DFT results

We ran r2SCAN+D4 on H2S2 in P21 and found that its volume per atom is 16.2 Å³/atom.